First-principles data

We ran r2SCAN meta-GGA on HfO6SiSr2(311) surface (space group Fm-3m) and found that its surface energy is 1.35 J/m2.
We ran DFT (PBEsol) on the (0001) surface of Cr2Pt2N (space group P63/mmc) (no spin) and found that its surface energy is 1.53 J/m2.
When the (10-3) surface of Pt2SiP6 (space group P21/c) is calculated with r2SCAN meta-GGA (remark: may be polar), the surface energy is 1.39 J/m2.
We ran r2SCAN meta-GGA on the (0001) surface of Ti4Ag4SiC2 (space group P63/mmc) and found that its surface energy is 0.82 J/m2.
When Ba2Cd3O5(001) surface (space group C2/m) is calculated with r2SCAN meta-GGA, the surface energy is 0.80 J/m2.
When ordered Sr2ZrGe0.5Si0.5O6(11-20) surface (space group R-3) is calculated with r2SCAN meta-GGA, the surface energy is 1.49 J/m2.
When BeCu2S4Si(103) surface (space group I-42m) is calculated with r2SCAN meta-GGA, the surface energy is 0.66 J/m2.
When CoFe3Ti4(12-38) surface (space group R-3m) is calculated with r2SCAN meta-GGA, the surface energy is 2.63 J/m2.
When Ba4P2S(111) surface (space group Cc) is calculated with r²SCAN+rVV10 (remark: may be polar), the surface energy is 0.69 J/m2.
When the (112) surface of NaPt8 (space group C2/m) is calculated with r2SCAN meta-GGA, the surface energy is 1.44 J/m2.
When F24MoP7Pt2(10-14) surface (space group R3m) is calculated with r²SCAN+rVV10, the surface energy is 0.13 J/m2.
We ran r2SCAN meta-GGA on AlRu4Si2Ti(113) surface (space group P4/mmm) and found that its surface energy is 2.65 J/m2.
We ran r2SCAN meta-GGA on B2CoNi(102) surface (space group P21/m) (no spin) and found that its surface energy is 2.38 J/m2.
We ran r2SCAN meta-GGA on AlCo2W(331) surface (space group Fm-3m) and found that its surface energy is 2.70 J/m2.
When AlRe3Sc2(0001) surface (space group P63/mmc) is calculated with r2SCAN meta-GGA, the surface energy is 2.09 J/m2.
We ran r2SCAN meta-GGA on AsFeNb(331) surface (space group F-43m) (no spin) (remark: may be polar) and found that its surface energy is 2.37 J/m2.
When CdGeIn2P4(100) surface (space group I-4) is calculated with r²SCAN+rVV10, the surface energy is 1.03 J/m2.
When CoFeSi2(10-1) surface (space group P21) is calculated with r2SCAN meta-GGA, the surface energy is 2.23 J/m2.
When AcN3W(10-14) surface (space group R3c) is calculated with r2SCAN meta-GGA, the surface energy is 1.54 J/m2.
When GeLi2O4Pd(101) surface (space group Pnnm) is calculated with r2SCAN meta-GGA, the surface energy is 0.81 J/m2.
We ran r2SCAN meta-GGA on Cu3La3Sb4(111) surface (space group I-43d) (remark: may be polar) and found that its surface energy is 1.10 J/m2.
When As5Ba2Cu4Ru2(107) surface (space group I4/mmm) is calculated with r2SCAN meta-GGA, the surface energy is 0.79 J/m2.
We ran r2SCAN meta-GGA on the (001) surface of Mg6Hf9N16 (space group P-42m) and found that its surface energy is 1.37 J/m2.
We ran r2SCAN meta-GGA on IrMg6O36V11(010) surface (space group Cm) and found that its surface energy is 0.98 J/m2.